Simulation summary

Compound  Space group  System  Method  Remark  Result
ordered Mg0.5Zn0.5GaAlO4  Imm2  -0.5% biaxial strain in the (001) plane  G0W0+BSE  -  R at 589 nm 9.030 %; refractive index at 589 nm 1.859
Co2Ge2LaZr  P-3m1  -  PBEsol+DMFT  -  largest persistent d-electron local moment in the paramagnet 0.225 Bohr magnetons; maximum instantaneous local moment of a d shell 1.447 Bohr magnetons; effective mass enhancement 1.308
ordered Mg0.5Hg0.5S  Cm  -  TPSS  doubtful: it includes the strain energy of another functional's geometry  formation energy per atom -0.79 eV per atom
Co4FeZr  F-43m  -  PET-OMat-S (machine-learned potential)  -  polycrystalline longitudinal sound velocity 5.153 km s⁻¹; transverse acoustic velocity v_T in polycrystalline form 2.417 km s⁻¹; Debye temperature (elastic) 345.4 K
Na3BrI2  Cm  P1 order  DFT (PBEsol)  -  V/N 40.5 Å³ per atom
PbSn4Te5  I4/m  -  PET-OMat-S (machine-learned potential)  -  compression modulus 38 GPa
InAlSe3  Cmc21  -  HSE06+D3  -  theoretical minimum direct band gap 2.161 eV
AlV2  Cmcm  -  RPA@r2SCAN  doubtful: it includes the strain energy of another functional's geometry  formation energy per atom -0.17 eV per atom